First-principles data

We ran ωB97M-V//ωB97X-D3(BJ) on the gas-phase dissociative ionization e⁻ + Ga(SMe)3 → Ga(SMe)2⁺ + SMe + 2 e⁻ (remark: not checked against measurements) and found that its minimum energy thermochemically required for the reaction at 0 K is 10.04 eV.

When polar orthorhombic (Pca21) ZrO2 with Lu on 6.25% of the cation sites and Nb on 6.25% of the cation sites (stress-free, one quasi-random Zr28Lu2Nb2O64 cell, uniform polarization reversal with the polar and spacer layers swapping roles) is calculated with r2SCAN meta-GGA (remark: not checked against measurements; another path to the same state is lower), the energy barrier to polarisation reversal, ΔEb is 68.7 meV per formula unit.

We ran DFT-LDA on B3-type GaN with In at 8.33% cation-site occupancy (cell and ions relaxed to zero stress, single Ga₄₄In₄N₄₈ SQS cell) (remark: not checked against measurements) and found that its ΔE relative to wurtzite is 10.8 meV per formula unit.

We ran scalar-relativistic CCSD(T) on an isolated pair of neutral Sc and Ba atoms (lowest electronic state found, relative to the separate atoms) (remark: not checked against measurements) and found that its pair potential V(r) at r = 0.4 Å is 3592.1 eV, its pair potential V(r) at r = 0.45 Å is 2624.7 eV, its pair potential V(r) at r = 0.5 Å is 1937.1 eV, its pair potential V(r) at r = 0.6 Å is 1074.8 eV, its pair potential V(r) at r = 0.7 Å is 642.0 eV and its pair potential V(r) at r = 0.8 Å is 411.7 eV.

When an isolated neutral B–Lu atom pair (vs. Ecm, classical scattering on the repulsive part of V(r), lowest state found) is calculated with scalar-relativistic Hartree-Fock (remark: not checked against measurements), the transport cross section at 100 eV is 2.52 Å², the transport cross section at 300 eV is 1.45 Å², the transport cross section at 1000 eV is 0.692 Å² and the transport cross section at 3000 eV is 0.315 Å².

When the reaction Hf(CH3)2(Cp)* → Hf(CH3)(Cp)* + CH3* on Si-terminated HfSi(210) (axes b < c < a) is calculated with rev-vdW-DF2 (remark: this method missed its lab check), the activation energy (Ea) relative to the adsorbed reactant state is 0.78 eV.

When F on C's site in C (Fd-3m) (charge -1, spin 1, about C3v symmetry, nucleus: C with 3 C at 1.46 to 1.48 Å, with the most spin, mean of 3 alike) is calculated with PBEsol on HSE06 geometries, the carbon-13 contact hyperfine coupling is 60.2 MHz, the anisotropic ¹³C HFC A_aniso (A∥ = A_iso + 2A_aniso) is 26.4 MHz and the atomic spin population (Voronoi partitioning) is 0.444 electrons.

When an In atom (bonded to 6 O; 3.29 Å from the defect) at an O vacancy holding one H (charge -1; as H on metal; the missing O was bonded to 3 In and 1 Ga; nearest metals In at 1.6 Å, In at 1.7 Å, In at 2.5 Å, In at 3.3 Å and In at 3.4 Å) in amorphous multicomponent oxide with In, Ga and Zn cations in a mole ratio of 4:1:1 is calculated with r2SCAN meta-GGA (remark: such values missed their lab check, which had only other elements; a learned potential made the glass; it may ionize in a larger cell; metals trap two of the electrons, and in HSE06 such forms are almost never as stable as charge +1), the ¹¹⁵In C_Q is -232 MHz and the ηQ is 0.87.